Simulation summary

* Li2AlSi3 (P-4m2): r²SCAN width of the hyperbolic range of photon energy 0.34 eV, chroma C* 5, lightness L* 71, redness a* -2, yellowness b* -5, least plasma energy over polarisations 1.75 eV
* YIr3B (Pm-3m): r²SCAN width of the hyperbolic range of photon energy 0.00 eV, chroma C* 7, lightness L* 74, redness a* -3, yellowness b* -6, least plasma energy over polarisations 4.04 eV
* Pt<sub>2</sub>Ge (No. 139): r²SCAN width of the hyperbolic range of photon energy 0.00 eV, chroma C* 7, lightness L* 82, redness a* 0.00, yellowness b* 7, least plasma energy over polarisations 5.97 eV
* Ir<sub>4</sub>GeP (No. 123): r²SCAN width of the hyperbolic range of photon energy 0.00 eV, chroma C* 14, lightness L* 71, redness a* 13, yellowness b* -3, least plasma energy over polarisations 7.79 eV